[PBE+U] Sr2Cu2VF12 (space group P-1): net magnetic moment = 0.06 μB per atom
[r2SCAN] wurtzite MnSe (remark: not the ground state): net magnetic moment = 2.50 μB per atom
[revPBE] La4Ni3O8 (space group I4/mmm): net magnetic moment = 0.12 μB per atom
[PBE] Sr2LaRuO6 (space group R-3), -3% biaxial strain in the (11-20) plane: net magnetic moment = 0.30 μB per atom
[r2SCAN] BaSr4Mn5O15 (space group R-3m): net magnetic moment = 0.63 μB per atom
[PBEsol] Tl2MnCoBr6 (space group P-3m1), +2.25% biaxial strain in the (0001) plane, other dimensions held: net magnetic moment = 0.80 μB per atom
[PBE] Li3CaMnAs3 (space group R-3): net magnetic moment = 0.00 μB per atom
[LDA] MnFeCoNi (space group P2/m), -2.25% biaxial strain in the (001) plane, other dimensions held: net magnetic moment = 1.21 μB per atom [lab value: unstrained MnFeCoNi (fcc, Fm-3m): saturation moment per atom = 0.19 μB (as-cast, not at 0 K)]